Simulation summary

Crystal; Case; Method; Distance from the Br atom to its nearest neighbour, Sc (charge +1) [Å]; Displacement of the Br atom from the lattice site (charge +1) [Å]; Distance from the Br atom to its nearest neighbour, Sc (charge 0) [Å]; Displacement of the Br atom from the lattice site (charge 0) [Å]; Distance from the Br atom to its nearest neighbour, Sc (charge -1) [Å]; Displacement of the Br atom from the lattice site (charge -1) [Å]
C-type Sc2O3; bromine-on-oxygen substitution (Br_O); DD-RSH-CAM; 2.40; 0.37; 2.43; 0.37; 2.42; 0.35